- rhombohedral LaAlO3 (space group R-3c), vacancy of La, in its lowest form at each charge: HSE06 hybrid DFT (remark: rough, as the host's stress is far from linear; it may have changed its form; not checked against measurements) change in formation energy at -2% biaxial strain in the (001) plane (charge -3, Fermi level at the valence band top) -121 meV
- 4H-silicon carbide, F_C–P_Si center, lowest-energy structure taken separately for each charge: HSE06 hybrid DFT (remark: it may have changed its form; not checked against measurements) change in formation energy at -2% biaxial strain in the (001) plane (charge 0) -226 meV, change in formation energy at +2% biaxial strain in the (001) plane (charge 0) -638 meV, change in formation energy at -1% strain under uniaxial stress along [100] in the most favourable orientation (charge 0) -189 meV
- wurtzite GaN (space group P63mc), interstitial W, in its lowest form at each charge: HSE06 hybrid DFT (remark: it may have changed its form; not checked against measurements) change in formation energy at -2% biaxial strain in the (001) plane (charge +3, Fermi level at the valence band top) 1000 meV
- monoclinic gallia, Ca_Ga, lowest-energy structure taken separately for each charge: HSE06 hybrid DFT (remark: the supercell may bias an open shell's anisotropy; it may have changed its form; not checked against measurements) change in formation energy at -2% biaxial strain in the (001) plane (charge +1, Fermi level at the valence band top) 522 meV